First-principles data

formula  case  method  remark  ΔE_seg (bulk Ru substitutional reference, negative = exothermic segregation) [eV]
Ge at the Ru(0001)/Ta-terminated WC-type TaN(0001) coincidence interface  substituting for Ru 3.3 Å from the interface plane, one solute atom per 1.01 nm², matched at 16:13 surface cells, rotated by 13.9°, TaN strained by 2.2% and 2.2%  DFT-r2SCAN  not checked against measurements; an idealized interface, with no sites tried inside the TaN  -0.38